ωB97M-V/C-PCM//B3LYP-D4 predicts that neutral Sn–O bond hydrolysis in Sn(OH)–OSnOH (SnO cluster model) in water (hydrolysis in pure water, 3 additional explicit water molecules) (remark: this method missed its lab check; the change with temperature is unreliable; rough, as its top isn't a saddle; the metal has fewer neighbors than in many solids, so may react far more easily than its film; the metal may hold too few waters; ωB97M-V's barriers on metals are below measured ones; forms with a further bridge, which can be much lower, were left out) has a log₁₀(k_TST/s⁻¹) per bond (pure H₂O, 80 °C) of 9.8 and a log₁₀(k_TST/s⁻¹) per bond (pure H₂O, 160 °C) of 10.6. PBEsol on HSE06 geometries predicts that a zinc substitutional on indium adjacent to a zirconium substitutional on indium in bixbyite indium oxide (charge +1, spin 1/2, on the In site with 6 O at a mean 2.19 Å and the In site with 6 O at a mean 2.19 Å, about C1 symmetry, nucleus: In with 6 O at 2.12 to 2.26 Å, 2.26 Å from the atom with the most spin) (remark: the isotropic part lacks core polarization) has an A_iso(¹¹⁵In) of -63.7 MHz and an axial component of the ¹¹⁵In hyperfine tensor, (A∥ − a_iso)/2 of -1.99 MHz. r2SCAN meta-GGA gives an O atom (bonded to 1 In and 2 Ga; 3.48 Å from the defect) at an O vacancy holding one H (charge +1; as H on metal; the missing O was bonded to 1 In and 2 Ga; nearest metals Ga at 2.0 Å, In at 2.1 Å, Ga at 2.2 Å, Ga at 3.1 Å and In at 3.6 Å) in amorphous multicomponent oxide with In, Ga and Zn cations in a mole ratio of 1:4:1 (remark: such values missed their lab check; a learned potential made the glass) an electric quadrupole coupling constant C_Q of the O-17 nucleus of 5.28 MHz and an electric field gradient asymmetry parameter of 0.66. HSE06 ΔSCF on r2SCAN geometries gives a Zn atom (neighbours O at 1.94, 2.03, 2.08, 2.11 and 2.16 Å; nearest metal Zn at 2.68 Å; 2.79 Å from the defect) at interstitial H (charge +1; as a hydroxyl; nearest metals Zn at 2.2 Å, In at 2.5 Å, In at 2.7 Å, Zn at 2.8 Å and Zn at 2.9 Å) in a-In-Zn-O (cation ratio In:Zn = 1:2) (remark: not checked against measurements; a learned potential made the glass; without the cell's charged background, about 0.2 eV higher per unit of positive charge) a Zn 2p BE shift vs. mean Zn BE of the defect-free film of -0.03 eV.